Computed values

- Pd₆Cu₂B in Fm3̄m, #225, Li substituting for Pd (LiPd), 1 in 24: MACE-MPA-0 (machine-learned potential) substitution energy -0.40 eV
- YV₆Sn₆ in P6/mmm, #191, Ga substituting for Sn (Ga(Sn)) (6-fold site), 1 in 18: LDA (remark: doubtful: it includes the strain energy of another functional's geometry) substitution energy -0.14 eV
- ZnGeO₃ ilmenite, Se substituting for Ge (SeGe), 1 in 8: LDA (remark: doubtful: it includes the strain energy of another functional's geometry) substitution energy 4.55 eV
- In3Ga3N5As in P3m1, C substituting for N (site 2 of 5), 1 in 20: SOGGA substitution energy 2.29 eV
- Hf2Zr3C2N3 in R3m, P substituting for C (next to 3 Hf and 3 Zr), 1 in 8: HSE06 substitution energy 1.25 eV
- Y₂PtZn₅ in P2₁/m, #11, Ni substituting for Zn (NiZn) (9-fold site), 1 in 20: r2SCAN substitution energy 0.22 eV
- RbScTe2 in R3m, Sb substituting for Te (site 2 of 2), 1 in 14: r2SCAN+rVV10 (remark: doubtful: it includes the strain energy of another functional's geometry) substitution energy 2.10 eV
- GaAl4BP6 in P1, Pb substituting for Al (site 2 of 4), 1 in 8: MS-B86bl (remark: doubtful: it includes the strain energy of another functional's geometry) substitution energy 2.65 eV
- Y8CSe3S4 in R-3m, Lu substituting for Y (next to 3 S and 3 Se), 1 in 16: PBEsol substitution energy 0.36 eV
- MgLa₃In₁₂ in P4/mmm, #123, Sr substituting for La (SrLa) (site 1 of 2), 1 in 6: HSE06 substitution energy 1.14 eV
- BaSr3Ti4O12 in P4/mmm, K substituting for Sr (site 1 of 2), 1 in 6: PBEsol substitution energy 4.46 eV
- beta-CoGa, W substituting for Ga (WGa), 1 in 16: r2SCAN (remark: doubtful: the cells may be in different spin or electronic states, so their differences needn't come from the stated change) substitution energy 0.18 eV
- CdHg₄Te₅ in I4̄, #82, Sb substituting for Te (SbTe) (next to 4 Hg), 1 in 15: rVV10 (remark: doubtful: it includes the strain energy of another functional's geometry) substitution energy 0.85 eV
- Ti3Se in P1, S substituting for Se, 1 in 8: optPBE-vdW (remark: doubtful: it includes the strain energy of another functional's geometry) substitution energy -0.92 eV
- IrSn in P-3m1, V substituting for Sn, 1 in 18: r2SCAN+SOC substitution energy 0.56 eV
- Zr5Rh2Pt in Fmmm, Au substituting for Rh, 1 in 8: r2SCAN+rVV10 (remark: doubtful: it includes the strain energy of another functional's geometry) substitution energy 0.57 eV
- Cu5Se2O in P21/m, S substituting for Se, 1 in 8: LDA (remark: doubtful: it includes the strain energy of another functional's geometry) substitution energy -0.68 eV
- PbSn₃Te₄ in Cmmm, #65, Cu substituting for Sn (CuSn) (site 1 of 2), 1 in 12: HSE06 (remark: doubtful: it includes the strain energy of another functional's geometry) substitution energy 0.63 eV
- LaCo₄B₄ in P4₂/n, #86, Sr substituting for La (SrLa), 1 in 4: PBEsol substitution energy 1.02 eV
- Mg₃V₂O₈ in Cmce, #64, Hf substituting for vanadium (Hf(V)), 1 in 4: HSE06 (remark: doubtful: it includes the strain energy of another functional's geometry) substitution energy 0.99 eV
- Sr₃BeN₂O in P4/mmm, #123, Li substituting for Be (LiBe), 1 in 4: WC (remark: doubtful: it includes the strain energy of another functional's geometry) substitution energy 2.58 eV
- YAgZrS₄ in Imma, #74, Cl substituting for S (ClS) (next to 1 Ag, 2 Y and 1 Zr), 1 in 16: HSE06 (remark: doubtful: it includes the strain energy of another functional's geometry) substitution energy -0.08 eV
- enargite Cu₃AsS₄, Se substituting for As (SeAs), 1 in 4: MACE-MPA-0 (machine-learned potential) substitution energy 1.11 eV
- La₂AsSe in P4/mmm, #123, P substituting for Se (PSe), 1 in 8: r2SCAN substitution energy 0.74 eV